DFT results

At the r²SCAN+rVV10 level, a near-interface Si dangling-bond defect backed by one Si and two O in SiO$_2$ on Si(001) (model 2) (0.9 Å into the amorphous SiO2 from interface 1, total charge 0, reaction: Si-H + H′2 → Si-H′ + HH′) (remark: one path at one site in one model; the same calculation in HSE06 missed its lab check) shows a forward energy barrier of 2.23 eV, a barrier height for the reverse reaction of 2.34 eV and a ΔE = E$_{final}$ − E$_{initial}$ of -0.11 eV.